DFT results

SiH2(NHtBu)2 adsorbed on bare Mo(110), coverage 0.65 per nm², intact by vdW-DF2 (remark: at best metastable, as a reacted form is lower in r2SCAN+rVV10) => shortest bond from adsorbate Si to surface Mo 2.63 Å
SiOH* on Si-terminated Mo<sub>5</sub>Si<sub>3</sub>(110) by rev-vdW-DF2 => shortest Si–Mo bond length between adsorbate and surface 2.40 Å, minimum Si-Si bond length between adsorbate and surface 2.78 Å, intra-adsorbate O–H bond length 0.97 Å, intra-adsorbate O–Si bond length 1.65 Å